First-principles data

Task: estimate the PBEsol+D3(BJ) result for Cu3Ga3S2O4 (P-1) (remark: doubtful: it includes the strain energy of another functional's geometry).
Answer: excess enthalpy over a mechanical mixture of R3̄m CuGaO₂ and R3̄m CuGaS₂ 63.57 meV/atom